Calculations on CdCl2-type Br<sub>2</sub>Cd (at 1 GPa) with HSE06@PBE yield a computed E<sub>g</sub> of 3.76 eV. In experiments on Br2Cd (R-3m) at ambient pressure, the band gap is 4.47 eV.
With HSE06@PBE, we obtain for AlCaHSi in P3m1 ((0001) in-plane biaxial strain of -1%) a computed E<sub>g</sub> of 0.82 eV.